Simulation summary

Crystal & Symmetry & Case & Functional & Remark & Result & measured \\
\hline
ordered Ge₀.₂₅Si₀.₇₅(11-20) & R3m & 7.8 Å thick hydrogen-passivated film & PBE0@PBE & - & E_vac − E_VBM 5.37 eV & - \\
SnSi5C6 & P31m & Ge substituting for Si (site 2 of 2), 1 in 15 & r²SCAN & - & substitution energy E_sub 1.24 eV & - \\
WTe₂ & Pmn2₁ & 2D slab, 1L nanosheet & rVV10 & doubtful: it includes the strain energy of another functional's geometry & E_form 0.13 eV/atom & - \\
fcc Au(111) & - & d_slab = 21.6 Å & LDA (VWN) & doubtful: it includes the strain energy of another functional's geometry & surface energy γ 1.28 J/m2 & Au (Fm-3m): mean surface energy 1.41 J/m² (near melting point) \\
MgAgSb & F-43m & (110) surface, 11.4 Å film & PBE+D3(BJ) & - & work function φ 4.22 eV & - \\
AlBN2 & P3m1 & - & PBEsol+D3(BJ) & - & calculated band gap 4.14 eV & - \\
CaHF(110) & F-43m & d_slab = 5.7 Å & GGA-PBE & - & conduction band minimum below the vacuum level 0.93 eV & - \\
CsKSiF₆(110) & F-43m & d_slab = 12.1 Å & GGA-PBEsol & - & mean nearest-neighbour distance 1.958 angstrom; film thickness t from the outermost nuclear positions 11.39 angstrom; min. internuclear distance 1.691 angstrom & - \\
TaNb3O8 & Cmmm & (010) surface, 7.0 Å film & r²SCAN & - & electronic density of states near the Fermi level (within about 0.2 eV) 0.520 states/eV per atom & - \\
Sc₂Pt₃Si₂ & - & (010) slab, about 13 Å thick, with yttrium in place of the outermost scandium & GGA-PBEsol & - & electronic density of states near the Fermi level (within about 0.2 eV) 0.410 states/eV per atom & - \\
Ti₂CrN₃ & P-3m1 & W substitutional on Ti (W_Ti), W doping level: 12.5% & r²SCAN & - & electronic density of states near the Fermi level (within about 0.4 eV) 0.297 states/eV per atom; degree of spin polarisation around EF -8.15 %; total magnetization of the cell 11.02 μB; maximum local spin moment 2.731 μB & - \\
B20 CoSi(001) & - & d_slab = 11.0 Å & GGA-PBEsol & - & mean nearest-neighbour distance 2.289 angstrom; film thickness t from the outermost nuclear positions 9.476 angstrom; min. internuclear distance 2.266 angstrom & - \\